amorphous HfO2 with 6.7 OH per nm², carrying the product of Mo(cht)(CO)3 → Mo(cht)(CO)2* + CO, reaction Mo(cht)(CO)2* + H2 → MoH(cht)(CO)2* + H* (with that H on an atom that held the fragment, with further changes of bonds), 1.19 nm² cell, gas at 10 Pa / transition-state theory on rev-vdW-DF2//r2SCAN+rVV10 (remark: not checked against measurements; one patch of a glass that a learned potential made; other bonds change too; the precursor's own reaction is doubtful; the reference surface relaxed to a lower form; the saddle may be that of another motion; the surface rearranged as it relaxed; with estimated vibrations) / log k (base 10, k in s⁻¹) for the surface reaction from the adsorbed state at 250 °C 2.7
bare tungsten(110), reaction [C8H17S]* + Hf(NMe2)4 → NMe2* + [C8H17S]Hf(NMe2)3 (Hf(NMe2)4 = tetrakis(dimethylamido)hafnium) at a full inhibitor layer of 1-octanethiol (bound by OctSH → C8H17S* + ½ H2; 6.1 per nm²), less one molecule per cell,, 1.48 nm² slab cell, gas phase at 10 Pa / transition-state theory on optB88-vdW//r2SCAN+rVV10 (remark: not checked against measurements; an inhibitor lifts off the surface, over an unknown barrier; from a constrained structure, not a true saddle; with estimated vibrations) / log k (base 10, k in s⁻¹) for the surface reaction from the adsorbed state at 250 °C -53.7
OH-terminated amorphous SiO2 (4.1 OH nm⁻²), reaction O-[C3H9Si]* + TiI4 → O-TiI3* + [C3H9Si]I at a full inhibitor layer of (dimethylamino)trimethylsilane (bound by SiMe3(NMe2) + H* → SiC3H9* + C2H7N; 2.8 per nm²), less one molecule per cell,, 1.45 nm² slab cell, gas phase at 10 Pa / transition-state theory on ωB97M-V//r2SCAN+rVV10 (remark: not checked against measurements; one patch of a glass that a learned potential made; the slab has a lower form; with estimated vibrations) / log k (base 10, k in s⁻¹) for the surface reaction from the adsorbed state at 400 °C -0.6
clean TiN (100) facet, reaction [C7H5O2]* + Ru(tmm)(CO)3 → [C7H5O2]Ru(tmm)(CO)2* + CO (Ru(tmm)(CO)3 = tricarbonyl(trimethylenemethane)ruthenium) at a full inhibitor layer of benzoic acid (bound by PhCOOH → C7H5O2* + ½ H2; 5.6 per nm²), less one molecule per cell,, 1.78 nm² slab cell, gas phase at 10 Pa / transition-state theory on rev-vdW-DF2//r2SCAN+rVV10 (remark: not checked against measurements; from a constrained structure, not a true saddle; with estimated vibrations) / log k (base 10, k in s⁻¹) for the surface reaction from the adsorbed state at 250 °C -59.6